Computed values

Task: estimate the DFT-r2SCAN result for orthorhombic AlGd3O6 (space group Cmc2_1, no. 36).
Answer: magnetization M 0.00 Bohr magnetons per atom

Q: What does r²SCAN+rVV10 give for Sr2IrC (space group Immm) (remark: metallic, and in good metals electrons carry most of the heat)?
A: The K/G is 1.86, the longitudinal acoustic velocity is 3.57 km s⁻¹, the shear-wave speed c_s is 2.00 km s⁻¹, the v_m is 2.22 km s⁻¹, the T_D is 215 K and the minimum lattice thermal conductivity is 0.44 W/m·K.